Simulation summary

At the DFT-r2SCAN level, the ReLi5O5 (001) surface in C2/m, no. 12 (remark: may be polar) shows a γ_surf of 0.80 J/m2.

According to r2SCAN+rVV10, GaCuTeS in I2_12_12_1, no. 24 has a shear modulus of 31 GPa and an elastic modulus (E) of 81 GPa.

According to r2SCAN+U, NaCrGe2O6 in C2/c has a bulk modulus B_0 of 100 GPa.

At the DFT-r2SCAN level, Ga4Na in I4/mmm, no. 139 shows a bulk modulus B_0 of 52 GPa.

According to DFT-HSE06, Li2SnSiS4 in I-42m has a computed lowest direct bandgap of 2.57 eV.

At the r2SCAN+rVV10 level, Au2CaS2 in I4_1/amd, no. 141 shows an average volume per atom of 21.7 A^3/atom.

According to DFT-r2SCAN, Ga3PtNd in I-4m2, no. 119 has a calculated density of 9.64 g/cm3, a formation energy ΔE_cp relative to the most competing phases of 79 meV/atom and an electronic density of states at the Fermi level N(E_F) of 0.38 per eV per atom.

At the DFT-HSE06 level, anhydrite III (calcium sulphate) in P6_222, no. 180 shows a computed lowest direct bandgap of 7.60 eV.

At the Boltzmann equation in r2SCAN+U level, Mn3Mg2O8 in P6_3mc, no. 186 (remark: without scattering by spins) shows a lattice thermal conductivity anisotropy κ_max/κ_min at room temperature (r2SCAN+U) of 2.27, a lattice thermal conductivity κ_l along the lowest-conductivity direction, calculated with r²SCAN+U at room temperature of 10.44 W/m·K and an average lattice thermal conductivity at room temperature from the Boltzmann transport equation with r2SCAN+U of 19.29 W/m·K.

According to DFT-r2SCAN, Cu2MgSnS4 in I-42m has an a-axis lattice thermal conductivity at room temperature (r2SCAN, phonon BTE) of 5.94 W/m·K, a κ_ph(300 K) parallel to b from the Peierls–Boltzmann equation at the r²SCAN level of 5.94 W/m·K, a c-axis phonon thermal conductivity κ_ph at room temperature (Boltzmann transport equation, r²SCAN meta-GGA) of 5.36 W/m·K, a thermal-conductivity-weighted median phonon mean free path at room temperature from r2SCAN BTE calculations of 124.0 nm, an isotope-pure κ_ph at room temperature, averaged over directions (BTE, r2SCAN) of 5.79 W/m·K and a four-phonon scattering fraction for heat-carrying modes at room temperature from the Boltzmann transport equation with r2SCAN of 18.2 %.

According to DFT-r2SCAN, Sb5Se in Cm has a net spin moment of 0.00 μB/atom.

At the DFT-r2SCAN level, the Zr3O (21-31) surface in P6_322, no. 182 shows a γ_surf of 1.92 J/m2.